Formula; System; Method; Remark; Stable charge with the Fermi level at the VBM of SnO [e]; Stable charge with the Fermi level at the CBM of SnO [e]
interstitial H near the interface of amorphous Al2O3 on SnO(001); 0.0 Å into the SnO from interface 1, bonded to 1 O at charge +1, bonded to 1 Sn at charge -1; TASK; "one site in one model; shallow levels aren't counted; includes a wider rearrangement of the stack"; 1; -1